First-principles data

r²SCAN predicts that Re diffusing through the bulk of bcc Mo (remark: this method missed its lab check) has an energy difference between substitutional Re and the most stable state of Re there of 0.00 eV and an energy of the Re_Mo–V_Mo pair relative to the most stable Re state there of 2.89 eV.